DFT results

Calculations on Bi3 Co2 La7 in Cmmm, orthorhombic with r2SCAN+rVV10 yield a Bader volume averaged over La sites of 25.7 Å^3, a Bader volume averaged over Co sites of 19.4 Å^3 and a Bader volume averaged over Bi sites of 46.9 Å^3.

With r2SCAN, we obtain for Al1 Rh1 Y1 in Pnma, orthorhombic a spectral width of the indefinite-permittivity range of 0.00 eV and an average imaginary part of the interband relative permittivity (800–2500 nm) of 45.

Calculations on Cr2 S3 in R-3m, rhombohedral with r2SCAN+rVV10 yield a me* (DOS) of 6.2 m₀, a Nc at 300 K of 3.9e+20 cm^-3, an energy distance to the next-lowest conduction band with the same spin orientation of 0.00 eV, an effective mass (holes) of 1.9 m₀, a hole density-of-states effective mass of 5.3 m₀ and an effective density of states in the valence band at 300 K of 3.1e+20 cm^-3.

With r2SCAN, we obtain for Pd6 Sn2 Sr3 in Im-3m, cubic a number of electrons per f.u. not assigned to any atom of 0.04.

Calculations on Sc11Rh4Al9 in Cmmm with r2SCAN yield an average Sc Bader charge of 1.42 e, an average Rh Bader charge of -2.18 e and an average Al Bader charge of -0.77 e.

With r2SCAN, we obtain for C1 N1 Ti2 in R-3m, rhombohedral a σ_abs/V for a small spherical nanoparticle in water at λ = 400–700 nm of 13 μm²/μm³ and a σ_abs/V for a small spherical nanoparticle in water at λ = 700–1350 nm of 14 μm²/μm³.

Calculations on Ag4 Al3 in Cm, monoclinic with r2SCAN yield an ωp of 6.30 eV, a square root of the mean-square Fermi velocity of 8.91 ×10⁵ m/s, a ρ·λ of 12.1 ×10⁻¹⁶ Ω m², a lowest plasma frequency ωp of 5.49 eV, a largest intraband plasma frequency of 6.67 eV and a product of resistivity and electron mean free path along the most favourable axis of 10.7 ×10⁻¹⁶ Ω m².

With r2SCAN+U, we obtain for Fe1 O3 Ti1 in P1, triclinic an electron effective mass of 6.10 m₀.